Calculated properties

[r2SCAN shifted to the HSE06 gap] CaFeZn₂H₈ in P-3, trigonal: direct absorption onset at α = 1 μm⁻¹ = 3.90 eV, computed absorption onset relative to the band gap = 0.80 eV, direct absorption onset at α = 10 μm⁻¹ = 4.57 eV, absorption coefficient at 589 nm from direct transitions = 0.00 per μm, ideal solar conversion efficiency of a 0.5 micron thick PV cell without phonon-assisted absorption = 0.1 %